{"formula": "gaseous ZnFI", "case": "name: fluoroiodozinc", "xc": "B2GP-PLYP-D3(BJ)//ωB97X-D3(BJ)", "remark": "not checked against measurements", "adiabatic ionization potential [eV]": 10.09, "electron affinity (adiabatic) [eV]": 1.12}
{"formula": "gaseous CFCl2Br", "case": "name: bromodichlorofluoromethane", "xc": "CCSD(T)//ωB97X-D3(BJ)", "remark": "not checked against measurements", "adiabatic ionization energy (AIE) with the cation as a loose complex of fragments [eV]": 10.50, "electron affinity (adiabatic) [eV]": 1.19}
{"formula": "gaseous AlH2(NiPr2)", "case": "name: (diisopropylamido)dihydridoaluminium", "xc": "ωB97M-V//ωB97X-D3(BJ)", "remark": "not checked against measurements", "adiabatic ionization potential [eV]": 7.58}
{"formula": "gaseous CClBr2I", "case": "name: dibromochloroiodomethane", "xc": "r2SCAN-D4//ωB97X-D3(BJ)", "remark": "not checked against measurements; the ion is at best metastable", "AIE (cation rearranges) [eV]": 9.29}
{"formula": "gaseous Fe(C4H6)", "case": "name: (butadiene)iron", "xc": "B2GP-PLYP-D3(BJ)//ωB97X-D3(BJ)", "remark": "not checked against measurements; spin-contaminated", "adiabatic ionization potential [eV]": 6.40}
{"formula": "gaseous PF3", "case": "name: phosphorus trifluoride", "xc": "PBE0-D3(BJ)//ωB97X-D3(BJ)", "remark": "not checked against measurements", "adiabatic ionization potential [eV]": 11.18}
{"formula": "gaseous AlMeI", "case": "name: iodo(methyl)aluminium", "xc": "PBE0-D3(BJ)//ωB97X-D3(BJ)", "adiabatic ionization potential [eV]": 6.77}
{"formula": "gaseous PtF", "case": "name: platinum monofluoride", "xc": "PBE0-D3(BJ)//ωB97X-D3(BJ)", "remark": "not checked against measurements; includes a large, rough spin-orbit shift; a ground state's spin is unsure", "adiabatic ionization potential [eV]": 9.85}